Q: What does r²SCAN give for Ge1 Pd1 U1 in Pnma?
A: The K0 is 102 GPa.

Q: What does r²SCAN give for Bi3 I2 K1 O4 in Amm2?
A: The magnitude of the O quadrupole coupling constant is 4.60 MHz and the highest nuclear quadrupole resonance frequency of oxygen is 1.36 MHz.

Q: What does r2SCAN with spin–orbit coupling give for S6 Sn2 Sr1 U1 in R3?
A: The spin splitting of the valence band is 9 meV, the valence-band spin-splitting strength αv is 0.06 eV Å and the SOC-induced conduction-band spin splitting is 77 meV.

Task: estimate the r²SCAN result for Ag1 N1 Sc1 Y2 in P4/mmm.
Answer: interband part of Im ε(ω) at a photon energy of 0.5 eV 27, interband part of Im ε(ω) at a photon energy of 0.75 eV 22, interband part of Im ε(ω) at a photon energy of 1 eV 19, interband part of Im ε(ω) at a photon energy of 1.25 eV 17, interband part of Im ε(ω) at a photon energy of 1.5 eV 13 and interband part of Im ε(ω) at a photon energy of 2 eV 9.3

Task: estimate the r²SCAN result for Ni2 Pd3 Ti1 in Cmmm.
Answer: average atomic basin volume of titanium from Bader analysis 9.1 Å³, average atomic basin volume of nickel from Bader analysis 11.8 Å³ and average atomic basin volume of palladium from Bader analysis 16.0 Å³

Q: What does r2SCAN+U give for Ni2 O7 Y2 in Fd3̄m?
A: The band gap pressure coefficient is 10.9 meV/GPa, the calculated volume deformation potential of the band gap aV is -2.26 eV, the calculated direct-gap volume deformation potential aV is -2.26 eV and the modulus of hydrostatic compression is 207 GPa.

Q: What does r²SCAN give for Cu3 F4 K2 O12 P4 in P2₁/c?
A: The C11 is 65.3 GPa, the C12 is 19.3 GPa, the C13 is 18.7 GPa, the C22 is 84.9 GPa, the C23 is 27.2 GPa and the C33 is 60.0 GPa.

Task: estimate the r²SCAN result for Gd1 Li1 Se2 in R3̄m.
Answer: TCW -9.4 K

Task: estimate the r2SCAN+rVV10 result for Nb7 Se12 in C2/m.
Answer: C44 12.4 GPa, C55 12.1 GPa, C66 59.2 GPa, C15 0.2 GPa, C25 -0.5 GPa and C35 0.6 GPa

Q: What does r²SCAN give for RbMoO2(AsO4) in Fddd?
A: The electron effective mass along a is 0.99 mₑ, the effective electron mass in the c direction is 2.0 mₑ and the effective electron mass in the b direction is 2.7 mₑ.

Q: What does r²SCAN give for F5 Ga1 Pd1 in Immm?
A: The electron DOS effective mass is 14 mₑ, the Nc at 300 K is 1.3e+21 cm^-3, the energy separation to the next conduction band of the same spin is 0.41 eV, the hole eff. mass is 2.3 mₑ, the DOS effective mass m*_DOS (holes) is 2.4 mₑ and the NV (300 K) is 9e+19 cm^-3.

Task: estimate the r²SCAN result for As2 Ge1 Zn1 in R3m.
Answer: electronic DOS at the Fermi energy 0.12 per eV per atom

Task: estimate the r²SCAN result for Ni4 P2 Ta1 in P4₂/mnm.
Answer: electronic DOS at the Fermi energy 0.62 per eV per atom

Task: estimate the r²SCAN result for Ir1 Rh1 Y1 Zr1 in P4mm.
Answer: V/N 19.0 Å^3/atom

Task: estimate the r²SCAN result for Hf1 Sn1 Tc1 in I4/mmm.
Answer: V/N 20.6 Å^3/atom

Task: estimate the HSE result for Ca1 Ir2 O6 in P3̄1m.
Answer: CBM effective mass 8.90 mₑ